[r2SCAN+U] FePtInO6 in P4_2nm: electron occupation of the 5p subshell per indium atom = 0.6, occupied In 5p band centre relative to the VBM = -3.77 eV, electron occupation of the 2p subshell per oxygen atom = 4.9, occupied O 2p band centre relative to the VBM = -2.78 eV
[r2SCAN meta-GGA] La6Sb4O12Te3 in Fd-3m: electron occupation of the 5p subshell per tellurium atom = 4.6, occupied Te 5p band centre relative to the VBM = -2.53 eV
[r2SCAN meta-GGA] PbOsF6 in P-1: electron occupation of the 6s subshell per lead atom = 1.9, occupied Pb 6s band centre relative to the VBM = -6.86 eV, electron occupation of the 6p subshell per lead atom = 0.6, occupied Pb 6p band centre relative to the VBM = -6.17 eV, electron occupation of the 5d subshell per osmium atom = 5.4, occupied Os 5d band centre relative to the VBM = -3.89 eV
[r2SCAN+rVV10] Pb7SnTe8 in Fm-3m: electron occupation of the 6s subshell per lead atom = 1.9, occupied Pb 6s band centre relative to the VBM = -8.01 eV, electron occupation of the 6p subshell per lead atom = 1.8, electron occupation of the 5s subshell per tin atom = 1.9, occupied Sn 5s band centre relative to the VBM = -6.20 eV, electron occupation of the 5p subshell per tin atom = 1.9
[r2SCAN meta-GGA] La5Y2In4 in P2/m: electron occupation of the 5s subshell per indium atom = 1.2, normalized first moment of the occupied In 5s projected density of states about E_F = -5.50 eV, electron occupation of the 5p subshell per indium atom = 2.2, normalized first moment of the occupied In 5p projected density of states about E_F = -1.60 eV
[r2SCAN+U] NaAg2CrCl6 in P2_1/c: electron occupation of the 4d subshell per silver atom = 9.9, occupied Ag 4d band centre relative to the VBM = -1.56 eV, electron occupation of the 3d subshell per chromium atom = 4.4, occupied Cr 3d band centre relative to the VBM = -2.81 eV, electron occupation of the 3p subshell per chlorine atom = 5.5, occupied Cl 3p band centre relative to the VBM = -2.67 eV
[r2SCAN meta-GGA] Ba4GdPd3O12 in C2/m: electron occupation of the 5p subshell per barium atom = 5.9, normalized first moment of the occupied Ba 5p projected density of states about E_F = -11.03 eV, electron occupation of the 5d subshell per gadolinium atom = 1.4, normalized first moment of the occupied Gd 5d projected density of states about E_F = -2.71 eV, electron occupation of the 4f subshell per gadolinium atom = 7.1, normalized first moment of the occupied Gd 4f projected density of states about E_F = -2.09 eV
[r2SCAN meta-GGA] YbF2 in P4_2/mnm: electron occupation of the 5d subshell per ytterbium atom = 0.6, normalized first moment of the occupied Yb 5d projected density of states about E_F = -8.85 eV, electron occupation of the 4f subshell per ytterbium atom = 13.9, normalized first moment of the occupied Yb 4f projected density of states about E_F = -0.21 eV, electron occupation of the 2p subshell per fluorine atom = 5.6, normalized first moment of the occupied F 2p projected density of states about E_F = -8.53 eV
[r2SCAN meta-GGA] Mg6Au5As in Immm: electron occupation of the 5d subshell per gold atom = 9.8, normalized first moment of the occupied Au 5d projected density of states about E_F = -5.09 eV, electron occupation of the 4s subshell per arsenic atom = 1.9, normalized first moment of the occupied As 4s projected density of states about E_F = -11.23 eV, electron occupation of the 4p subshell per arsenic atom = 4.6, normalized first moment of the occupied As 4p projected density of states about E_F = -3.46 eV
[r2SCAN meta-GGA] Ta5AlGe2 in I4/mcm: electron occupation of the 5d subshell per tantalum atom = 4.1, normalized first moment of the occupied Ta 5d projected density of states about E_F = -2.47 eV, electron occupation of the 3p subshell per aluminum atom = 2.4, normalized first moment of the occupied Al 3p projected density of states about E_F = -2.98 eV, electron occupation of the 4s subshell per germanium atom = 1.2, normalized first moment of the occupied Ge 4s projected density of states about E_F = -10.14 eV
[r2SCAN+rVV10] Sr5In2As6 in Pbam: electron occupation of the 5s subshell per indium atom = 1.1, occupied In 5s band centre relative to the VBM = -6.27 eV, electron occupation of the 5p subshell per indium atom = 1.9, electron occupation of the 4s subshell per arsenic atom = 1.7, occupied As 4s band centre relative to the VBM = -10.23 eV, electron occupation of the 4p subshell per arsenic atom = 4.3
[r2SCAN meta-GGA] Ru4RhGa5 in P4/mmm: electron occupation of the 4d subshell per ruthenium atom = 7.5, normalized first moment of the occupied Ru 4d projected density of states about E_F = -2.08 eV, electron occupation of the 4d subshell per rhodium atom = 8.4, normalized first moment of the occupied Rh 4d projected density of states about E_F = -2.67 eV, electron occupation of the 4s subshell per gallium atom = 0.9, normalized first moment of the occupied Ga 4s projected density of states about E_F = -7.58 eV
[r2SCAN meta-GGA] Tl2U3OsO12 in Cm: electron occupation of the 5f subshell per uranium atom = 2.5, normalized first moment of the occupied U 5f projected density of states about E_F = -3.16 eV, electron occupation of the 5d subshell per osmium atom = 5.1, normalized first moment of the occupied Os 5d projected density of states about E_F = -5.04 eV, electron occupation of the 2p subshell per oxygen atom = 4.6, normalized first moment of the occupied O 2p projected density of states about E_F = -3.91 eV
[r2SCAN meta-GGA] Cr2MnGeN in I4/mcm: electron occupation of the 4p subshell per germanium atom = 3.2, normalized first moment of the occupied Ge 4p projected density of states about E_F = -3.59 eV, electron occupation of the 2p subshell per nitrogen atom = 4.2, normalized first moment of the occupied N 2p projected density of states about E_F = -5.97 eV
[r2SCAN meta-GGA] NbVSi in Pnma: electron occupation of the 4d subshell per niobium atom = 4.4, normalized first moment of the occupied Nb 4d projected density of states about E_F = -2.57 eV, electron occupation of the 3d subshell per vanadium atom = 4.0, normalized first moment of the occupied V 3d projected density of states about E_F = -1.85 eV, electron occupation of the 3p subshell per silicon atom = 2.9, normalized first moment of the occupied Si 3p projected density of states about E_F = -3.63 eV
[r2SCAN meta-GGA] VW6Cr in Cmmm: electron occupation of the 3d subshell per vanadium atom = 3.9, normalized first moment of the occupied V 3d projected density of states about E_F = -1.95 eV, electron occupation of the 5d subshell per tungsten atom = 4.9, normalized first moment of the occupied W 5d projected density of states about E_F = -3.00 eV, electron occupation of the 3d subshell per chromium atom = 5.1, normalized first moment of the occupied Cr 3d projected density of states about E_F = -2.11 eV
[r2SCAN meta-GGA] SrSnN2 in I-42d: electron occupation of the 5s subshell per tin atom = 1.0, occupied Sn 5s band centre relative to the VBM = -8.13 eV, electron occupation of the 5p subshell per tin atom = 1.2, occupied Sn 5p band centre relative to the VBM = -2.98 eV, electron occupation of the 2p subshell per nitrogen atom = 4.5, occupied N 2p band centre relative to the VBM = -1.85 eV
[r2SCAN+rVV10] MgSnN in C2/m: electron occupation of the 5s subshell per tin atom = 1.6, normalized first moment of the occupied Sn 5s projected density of states about E_F = -6.19 eV, electron occupation of the 5p subshell per tin atom = 2.0, normalized first moment of the occupied Sn 5p projected density of states about E_F = -2.81 eV, electron occupation of the 2p subshell per nitrogen atom = 4.8, normalized first moment of the occupied N 2p projected density of states about E_F = -2.79 eV
[r2SCAN meta-GGA] Cu2MgCr4S8 in R-3m: electron occupation of the 3d subshell per copper atom = 9.7, occupied Cu 3d band centre relative to the VBM = -2.05 eV, electron occupation of the 3d subshell per chromium atom = 4.7, occupied Cr 3d band centre relative to the VBM = -2.54 eV, electron occupation of the 3p subshell per sulfur atom = 4.8, occupied S 3p band centre relative to the VBM = -3.65 eV
[r2SCAN meta-GGA] SrErCuS3 in Cmcm: electron occupation of the 5d subshell per erbium atom = 2.0, electron occupation of the 3d subshell per copper atom = 9.7, occupied Cu 3d band centre relative to the VBM = -1.90 eV, electron occupation of the 3p subshell per sulfur atom = 5.0, occupied S 3p band centre relative to the VBM = -2.98 eV
[r2SCAN meta-GGA] UOs2 in P6_3/mmc: electron occupation of the 6d subshell per uranium atom = 2.9, normalized first moment of the occupied U 6d projected density of states about E_F = -3.17 eV, electron occupation of the 5f subshell per uranium atom = 2.9, normalized first moment of the occupied U 5f projected density of states about E_F = -0.90 eV, electron occupation of the 5d subshell per osmium atom = 6.8, normalized first moment of the occupied Os 5d projected density of states about E_F = -3.11 eV
[r2SCAN+rVV10] C14H19NO2 in P2_1: electron occupation of the 2p subshell per carbon atom = 2.9, occupied C 2p band centre relative to the VBM = -4.79 eV, electron occupation of the 1s subshell per hydrogen atom = 0.7, occupied H 1s band centre relative to the VBM = -5.47 eV, electron occupation of the 2p subshell per oxygen atom = 4.7, occupied O 2p band centre relative to the VBM = -3.84 eV
[r2SCAN+rVV10] La6Ge3TeS2 in C2/m: electron occupation of the 5d subshell per lanthanum atom = 2.0, electron occupation of the 4f subshell per lanthanum atom = 0.1, normalized first moment of the occupied La 4f projected density of states about E_F = -1.36 eV, electron occupation of the 4s subshell per germanium atom = 1.4, normalized first moment of the occupied Ge 4s projected density of states about E_F = -7.10 eV, electron occupation of the 4p subshell per germanium atom = 3.1
[r2SCAN meta-GGA] Sc4PdGaAl2 in R-3m: electron occupation of the 3d subshell per scandium atom = 1.9, normalized first moment of the occupied Sc 3d projected density of states about E_F = -2.01 eV, electron occupation of the 4d subshell per palladium atom = 9.2, normalized first moment of the occupied Pd 4d projected density of states about E_F = -3.54 eV, electron occupation of the 4s subshell per gallium atom = 1.2, normalized first moment of the occupied Ga 4s projected density of states about E_F = -6.82 eV